Relaxed structures from a DFT study of a free-standing 3.1 nm thick (111) film of Cu (Fm-3m); 15 atomic layers, with 9 O atoms/nm² adsorbed in an ordered layer on the top face

They can include metastable forms, forms that only their symmetry keeps from distorting, and reference structures, such as a clean host or a free molecule. Many lattices were held, and may come from another functional.

A film (30 Cu and 1 O atoms), relaxed in PBEsol:
31
Lattice="3.7926 2.1896 0 -1.2642 2.1896 0 0 0 43.9" pbc="T T F"
Cu 0.008 1.465 7.58
Cu 1.272 3.653 7.577
Cu 1.274 0.738 9.614
Cu 2.539 2.927 9.614
Cu 0.006 0.009 11.666
Cu 1.269 2.199 11.666
Cu 0.001 1.472 13.726
Cu 2.53 1.472 13.724
Cu 1.267 0.748 15.783
Cu 2.53 2.936 15.782
Cu 0.001 0.02 17.84
Cu 1.265 2.21 17.842
Cu -0.003 1.474 19.898
Cu 2.526 1.475 19.899
Cu 1.261 0.743 21.953
Cu 2.526 2.933 21.957
Cu 1.254 2.196 24.014
Cu 3.784 2.197 24.013
Cu -0.018 1.46 26.071
Cu 2.512 1.461 26.07
Cu 1.239 0.726 28.124
Cu 2.504 2.916 28.132
Cu 1.24 2.188 30.182
Cu 3.774 2.192 30.19
Cu 2.512 1.464 32.23
Cu -0.013 1.466 32.256
Cu 1.276 0.751 34.292
Cu 2.511 2.924 34.29
Cu 3.779 2.197 36.291
Cu 1.367 2.263 36.522
O 1.188 0.701 37.514

A film (30 Cu and 1 O atoms), relaxed in PBEsol:
31
Lattice="3.7926 2.1896 0 -1.2642 2.1896 0 0 0 43.9" pbc="T T F"
Cu 0.01 1.47 7.574
Cu 2.538 1.47 7.574
Cu 1.275 0.742 9.611
Cu 2.54 2.932 9.611
Cu 0.007 0.012 11.664
Cu 1.271 2.201 11.664
Cu 0.006 1.472 13.726
Cu 2.535 1.473 13.724
Cu 1.272 0.745 15.786
Cu 2.534 2.933 15.787
Cu 0.002 0.013 17.847
Cu 1.266 2.202 17.849
Cu -0.007 1.469 19.91
Cu 2.523 1.47 19.91
Cu 1.256 0.739 21.97
Cu 2.52 2.929 21.972
Cu 1.251 2.197 24.033
Cu 3.781 2.197 24.033
Cu -0.01 1.467 26.094
Cu 2.519 1.468 26.094
Cu 1.266 0.74 28.153
Cu 2.53 2.93 28.158
Cu -1.232 2.204 30.217
Cu 1.293 2.201 30.22
Cu 0.06 1.464 32.277
Cu 1.334 3.657 32.28
Cu 0.092 2.922 34.302
Cu 2.63 2.925 34.362
Cu 1.394 2.208 36.329
Cu 2.55 4.335 36.509
O 0.17 1.5 37.526

A film (30 Cu and 1 O atoms), relaxed in PBEsol:
31
Lattice="3.7926 2.1896 0 -1.2642 2.1896 0 0 0 43.9" pbc="T T F"
Cu 0.009 1.467 7.575
Cu 2.538 1.467 7.575
Cu 1.274 0.741 9.611
Cu 2.539 2.93 9.611
Cu 0.005 0.01 11.663
Cu 1.269 2.2 11.663
Cu 0.003 1.473 13.722
Cu 2.532 1.474 13.721
Cu 1.271 0.746 15.781
Cu 2.534 2.936 15.781
Cu 0.003 0.015 17.839
Cu 1.268 2.205 17.841
Cu -0.005 1.471 19.899
Cu 2.524 1.472 19.9
Cu 1.258 0.741 21.956
Cu 2.522 2.931 21.96
Cu 1.25 2.195 24.018
Cu 3.781 2.196 24.018
Cu -0.017 1.463 26.078
Cu 2.513 1.463 26.077
Cu 1.241 0.73 28.134
Cu 2.505 2.92 28.14
Cu 1.232 2.195 30.193
Cu 3.767 2.198 30.2
Cu 2.487 1.48 32.245
Cu -0.038 1.482 32.27
Cu 1.233 0.775 34.308
Cu 2.469 2.948 34.303
Cu 3.723 2.224 36.308
Cu 1.308 2.292 36.532
O 1.133 0.731 37.529

A film (30 Cu and 1 O atoms), relaxed in PBEsol:
31
Lattice="3.7926 2.1896 0 -1.2642 2.1896 0 0 0 43.9" pbc="T T F"
Cu 0.01 1.472 7.572
Cu 2.539 1.472 7.571
Cu 1.277 0.743 9.608
Cu 2.54 2.932 9.609
Cu 0.009 0.011 11.662
Cu 1.273 2.201 11.662
Cu 0.01 1.471 13.723
Cu 2.537 1.471 13.724
Cu 1.273 0.741 15.784
Cu 2.538 2.931 15.784
Cu 0.004 0.008 17.846
Cu 1.268 2.198 17.844
Cu -0.004 1.464 19.906
Cu 2.524 1.463 19.906
Cu 1.259 0.733 21.966
Cu 2.523 2.922 21.964
Cu 1.254 2.19 24.026
Cu 3.782 2.189 24.026
Cu -0.011 1.46 26.086
Cu 2.517 1.459 26.086
Cu 1.255 0.731 28.149
Cu 2.52 2.921 28.145
Cu 0 0.006 30.21
Cu 1.267 2.197 30.205
Cu 0.011 1.472 32.269
Cu 2.53 1.467 32.266
Cu 2.538 2.931 34.289
Cu 1.282 0.746 34.351
Cu 0.037 0.028 36.319
Cu 1.193 2.155 36.498
O 2.605 1.51 37.515

A film (30 Cu and 1 O atoms), relaxed in r2SCAN:
31
Lattice="3.7926 2.1896 0 -1.2642 2.1896 0 0 0 43.9" pbc="T T F"
Cu 0.004 1.468 7.515
Cu 2.531 1.468 7.516
Cu 1.269 0.739 9.56
Cu 2.533 2.928 9.56
Cu 0.004 0.008 11.621
Cu 1.269 2.198 11.621
Cu 0.003 1.467 13.686
Cu 2.531 1.467 13.687
Cu 1.267 0.738 15.751
Cu 2.532 2.928 15.751
Cu 0 0.006 17.821
Cu 1.264 2.196 17.82
Cu 0 1.466 19.891
Cu 2.527 1.465 19.89
Cu 1.262 0.735 21.966
Cu 2.527 2.925 21.962
Cu -0.003 0.004 24.034
Cu 1.263 2.195 24.031
Cu -0.003 1.464 26.1
Cu 2.523 1.463 26.102
Cu 1.262 0.735 28.169
Cu 2.527 2.925 28.164
Cu 0 0.006 30.237
Cu 1.266 2.197 30.233
Cu 0.01 1.471 32.308
Cu 2.528 1.466 32.306
Cu 2.54 2.932 34.334
Cu 1.284 0.748 34.404
Cu 0.046 0.033 36.377
Cu 1.188 2.152 36.578
O 2.612 1.514 37.572

A film (30 Cu and 1 O atoms, net moment 0.6 μB), relaxed in r2SCAN:
31
Lattice="3.7926 2.1896 0 -1.2642 2.1896 0 0 0 43.9" pbc="T T F"
Cu 0.003 1.467 7.514
Cu 2.53 1.467 7.515
Cu 1.267 0.738 9.56
Cu 2.531 2.927 9.561
Cu 0.002 0.007 11.622
Cu 1.267 2.197 11.621
Cu 0 1.466 13.686
Cu 2.529 1.466 13.688
Cu 1.265 0.737 15.752
Cu 2.53 2.927 15.752
Cu -0.001 0.006 17.823
Cu 1.263 2.195 17.821
Cu 0.001 1.466 19.893
Cu 2.528 1.465 19.892
Cu 1.264 0.736 21.967
Cu 2.528 2.926 21.964
Cu 0 0.006 24.034
Cu 1.266 2.197 24.033
Cu 0 1.466 26.099
Cu 2.527 1.465 26.101
Cu 1.264 0.736 28.167
Cu 2.529 2.926 28.164
Cu -0.001 0.006 30.234
Cu 1.266 2.196 30.232
Cu 0.007 1.47 32.307
Cu 2.527 1.465 32.307
Cu 2.538 2.931 34.34
Cu 1.281 0.746 34.4
Cu 0.048 0.034 36.387
Cu 1.192 2.154 36.559
O 2.614 1.515 37.574

A film (30 Cu and 1 O atoms), relaxed in PBEsol:
31
Lattice="3.7926 2.1896 0 -1.2642 2.1896 0 0 0 43.9" pbc="T T F"
Cu 0.021 1.48 7.584
Cu 2.549 1.48 7.583
Cu 1.287 0.751 9.62
Cu 2.551 2.941 9.62
Cu 0.018 0.019 11.673
Cu 1.282 2.208 11.674
Cu 0.014 1.476 13.734
Cu 2.542 1.476 13.734
Cu 1.273 0.744 15.794
Cu 2.536 2.933 15.794
Cu -0.003 0.007 17.854
Cu 1.261 2.196 17.855
Cu -0.019 1.457 19.915
Cu 2.51 1.458 19.915
Cu 1.236 0.722 21.973
Cu 2.5 2.912 21.976
Cu 1.22 2.173 24.036
Cu 3.75 2.174 24.035
Cu -0.061 1.433 26.096
Cu 2.469 1.434 26.095
Cu 1.183 0.691 28.153
Cu 2.447 2.881 28.16
Cu 1.166 2.141 30.213
Cu 3.7 2.145 30.221
Cu -0.107 1.407 32.291
Cu 2.418 1.405 32.264
Cu 1.162 0.679 34.331
Cu 2.397 2.852 34.323
Cu 3.643 2.112 36.328
Cu 1.229 2.178 36.556
O 1.052 0.616 37.551

A film (30 Cu and 1 O atoms), relaxed in r2SCAN:
31
Lattice="3.7926 2.1896 0 -1.2642 2.1896 0 0 0 43.9" pbc="T T F"
Cu -0.009 1.463 7.522
Cu 2.519 1.463 7.522
Cu 1.255 0.733 9.568
Cu 2.52 2.923 9.568
Cu 1.255 2.193 11.629
Cu 3.783 2.193 11.629
Cu -0.01 1.462 13.697
Cu 2.518 1.463 13.697
Cu 1.257 0.734 15.767
Cu 2.521 2.924 15.767
Cu 1.255 2.193 17.841
Cu 3.783 2.193 17.838
Cu -0.015 1.46 19.909
Cu 2.515 1.461 19.91
Cu 1.235 0.722 21.976
Cu 2.5 2.911 21.979
Cu 1.213 2.169 24.042
Cu 3.743 2.17 24.041
Cu -0.066 1.43 26.108
Cu 2.464 1.431 26.107
Cu 1.196 0.699 28.169
Cu 2.46 2.889 28.178
Cu 1.19 2.156 30.237
Cu 3.726 2.16 30.249
Cu -0.07 1.428 32.331
Cu 2.454 1.425 32.296
Cu 1.196 0.699 34.38
Cu 2.427 2.869 34.367
Cu 3.662 2.123 36.379
Cu 1.264 2.198 36.644
O 1.069 0.626 37.607

A film (30 Cu and 1 O atoms, net moment 0.6 μB), relaxed in r2SCAN:
31
Lattice="3.7926 2.1896 0 -1.2642 2.1896 0 0 0 43.9" pbc="T T F"
Cu -0.008 1.464 7.521
Cu 2.521 1.464 7.521
Cu 1.257 0.735 9.567
Cu 2.521 2.924 9.567
Cu 1.257 2.194 11.628
Cu 3.785 2.194 11.628
Cu -0.009 1.463 13.696
Cu 2.52 1.463 13.696
Cu 1.258 0.735 15.766
Cu 2.521 2.924 15.765
Cu 1.256 2.193 17.84
Cu 3.784 2.193 17.837
Cu -0.015 1.46 19.908
Cu 2.515 1.461 19.909
Cu 1.231 0.72 21.976
Cu 2.496 2.909 21.979
Cu 1.209 2.167 24.042
Cu 3.74 2.168 24.041
Cu -0.066 1.43 26.108
Cu 2.464 1.431 26.106
Cu 1.196 0.699 28.17
Cu 2.46 2.889 28.177
Cu 1.191 2.156 30.24
Cu 3.725 2.159 30.249
Cu -0.073 1.426 32.335
Cu 2.452 1.424 32.304
Cu 1.194 0.698 34.385
Cu 2.429 2.871 34.379
Cu 3.662 2.123 36.402
Cu 1.258 2.195 36.607
O 1.078 0.631 37.608
